formula & space group & system & method & minimum Fe–As interatomic distance in charge state 0 [Å] & Fe dopant offset from the lattice site at q = 0 [Å] & minimum Fe–As interatomic distance in charge state -1 [Å] & Fe dopant offset from the lattice site at q = -1 [Å] \\
\hline
InAl$_3$As$_4$ & P$\bar{4}$3m & substitutional Fe impurity at the Al site (FeAl), an ordered alloy & r²SCAN & 2.44 & 0.00 & 2.45 & 0.00 \\